Simulation summary

Compound  Space group  Case  Functional  Remark  Result
TeSe5  C2  -  DFT (PBEsol)  -  formation energy from the elements 0.0 eV/atom
NbVMn2  -  (110) film, around 10 angstroms thick, outermost manganese swapped out for rhenium  DFT (PBEsol)  -  average nearest-neighbor distance 2.525 Å; thickness between the outermost atoms 8.847 Å; distance from a substituent to the closest unsubstituted atom of the slab 2.518 Å
YSc2AlInN5  C2/m  -  SevenNet-0 (machine-learned potential)  -  transverse wave speed c_T in a polycrystalline solid 4.107 km s⁻¹; Debye temperature Θ_D from the average sound velocity 597.3 K
IrCoPt  I4mm  Ni_Ir, 1 of 18 replaced  r2SCAN+rVV10  doubtful  total spin magnetic moment of the cell 0.516 μB
Hf2CN4  P-3m1  -  DFT (r2SCAN)  -  formation energy from the elements -1.3 eV/atom
Ti3CN2 (110) surface  Cmcm  slab thickness = 8.0 Å  hybrid DFT (HSE06)  -  density of states N(E) averaged over approximately E_F ± 0.2 eV 0.195 states/eV per atom
AcHO2 (010) surface  P2_1/m  slab thickness = 12.2 Å  TPSS  -  ionization potential (IP) 3.8 eV
Mn2FeNi (100) surface  I-4m2  slab thickness = 7.0 Å  DFT (r2SCAN)  doubtful  electron work function 4.0 eV